DFT results

HSE06 on r2SCAN geometries run on CdTe (F-43m) with Cl on 6.25% of the Te sites (9.0×10²⁰ cm⁻³), periodic array of neutral dopants, at the undoped r2SCAN+rVV10 lattice, no spin-orbit coupling (remark: not checked against measurements) finished: rms electron–defect scattering matrix element of the dopant multiplied by supercell volume Ω, for q = 0.96 Å⁻¹ at 1.06 eV from the conduction band edge = 110 eV Å³
TASK on r2SCAN geometries run on wurtzite CdSe (P63mc) with Cl on 1.39% of the Se sites (2.4×10²⁰ cm⁻³), periodic array of neutral dopants, at the undoped r2SCAN+rVV10 lattice, no spin-orbit coupling (remark: not checked against measurements) finished: rms electron–defect scattering matrix element of the dopant multiplied by supercell volume Ω, for q = 0.30 Å⁻¹ at 0.56 eV from the conduction band edge = 160 eV Å³
TASK on r2SCAN geometries run on BP (F-43m) with Te on 3.12% of the P sites (1.3×10²¹ cm⁻³), periodic array of neutral dopants, at the undoped r2SCAN lattice, no spin-orbit coupling (remark: not checked against measurements) finished: rms electron–defect scattering matrix element of the dopant multiplied by supercell volume Ω, for q = 0.69 Å⁻¹ at 0.04 eV from the conduction band edge = 9 eV Å³
HSE06 on r2SCAN geometries run on rutile GeO2 (P42/mnm) with Mo on 6.25% of the Ge sites (2.2×10²¹ cm⁻³), periodic array of neutral dopants, at the undoped r2SCAN lattice, no spin-orbit coupling (remark: not checked against measurements) finished: rms electron–defect scattering matrix element of the dopant multiplied by supercell volume Ω, for q = 0.90 Å⁻¹ at 1.89 eV from the conduction band edge = 45 eV Å³
HSE06 on r2SCAN geometries run on bulk BP (F-43m) in which 1.56% of the phosphorus sites are occupied by sulfur (impurity density 6.7×10²⁰ cm⁻³), periodic array of neutral dopants, at the undoped r2SCAN lattice, no spin-orbit coupling (remark: not checked against measurements) finished: rms electron–defect scattering matrix element of the dopant multiplied by supercell volume Ω, for q = 0.69 Å⁻¹ at 0.04 eV from the conduction band edge = 5 eV Å³
HSE06 on r2SCAN geometries run on B-doped InGaZnO4 (R3m, 11.1% of Ga sites substituted, 1.4×10²¹ cm⁻³), crystal with Ga and Zn in separate layers, periodic array of neutral dopants, at the undoped r2SCAN lattice, site symmetry m, no spin-orbit coupling (remark: not checked against measurements; another form is close in energy, and other methods may prefer it) finished: rms electron–defect scattering matrix element of the dopant multiplied by supercell volume Ω, for q = 0.73 Å⁻¹ at 1.51 eV from the conduction band edge = 52 eV Å³
DFT-r2SCAN run on Hf-doped anatase TiO2 (I41/amd) with 3.12% of the Ti sites substituted (9.1×10²⁰ cm⁻³), periodic array of neutral dopants, at the undoped r2SCAN lattice, no spin-orbit coupling (remark: not checked against measurements) finished: rms electron–defect scattering matrix element of the dopant multiplied by supercell volume Ω, for q = 0.66 Å⁻¹ at 0.12 eV from the conduction band edge = 39 eV Å³
LAK on r2SCAN geometries run on Si_Zn-doped MgZnO2 (Pmc21) at 6.25% site fraction, 1.3×10²¹ Si/cm³, ordered alloy, periodic array of neutral dopants, at the undoped r2SCAN lattice, no spin-orbit coupling (remark: not checked against measurements) finished: rms electron–defect scattering matrix element of the dopant multiplied by supercell volume Ω, for q = 0.74 Å⁻¹ at 1.26 eV from the conduction band edge = 35 eV Å³
LAK on r2SCAN geometries run on Mn-doped Si3Ge (P-4m2, 6.25% of Ge sites substituted, 7.5×10²⁰ cm⁻³), ordered alloy, periodic array of neutral dopants, at the undoped r2SCAN lattice, no spin-orbit coupling (remark: not checked against measurements) finished: rms electron–defect scattering matrix element of the dopant multiplied by supercell volume Ω, for q = 0.57 Å⁻¹ at 0.21 eV from the conduction band edge = 49 eV Å³
HSE06 on r2SCAN geometries run on Si3Ge (P-4m2) with Ti on 2.08% of the Si sites (7.5×10²⁰ cm⁻³), ordered alloy, periodic array of neutral dopants, site beside 2 Si and 2 Ge, at the undoped r2SCAN lattice, no spin-orbit coupling (remark: not checked against measurements) finished: rms electron–defect scattering matrix element of the dopant multiplied by supercell volume Ω, for q = 0.57 Å⁻¹ at 0.21 eV from the conduction band edge = 72 eV Å³
TASK on r2SCAN geometries run on Cl-substituted cubic ZnS (F-43m) ([Cl] = 4.0×10²⁰ cm⁻³, 1.56% of S sites), periodic array of neutral dopants, at the undoped r2SCAN lattice, no spin-orbit coupling (remark: not checked against measurements) finished: rms electron–defect scattering matrix element of the dopant multiplied by supercell volume Ω, for q = 0.51 Å⁻¹ at 0.81 eV from the conduction band edge = 120 eV Å³
TASK on r2SCAN geometries run on 4H-SiC (P63mc) with Pb on 2.78% of the Si sites (1.3×10²¹ cm⁻³), periodic array of neutral dopants, site beside 4 C (hexagonal), at the undoped r2SCAN lattice, site symmetry 3m, no spin-orbit coupling (remark: not checked against measurements; another form is close in energy, and other methods may prefer it) finished: rms electron–defect scattering matrix element of the dopant multiplied by supercell volume Ω, for q = 0.79 Å⁻¹ at 0.40 eV from the conduction band edge = 16 eV Å³
DFT-r2SCAN run on BP:Se (F-43m, [Se] = 1.3×10²¹ cm⁻³, 3.12% of the P sublattice), periodic array of neutral dopants, at the undoped r2SCAN lattice, no spin-orbit coupling (remark: not checked against measurements) finished: rms electron–defect scattering matrix element of the dopant multiplied by supercell volume Ω, for q = 0.69 Å⁻¹ at 0.04 eV from the conduction band edge = 6 eV Å³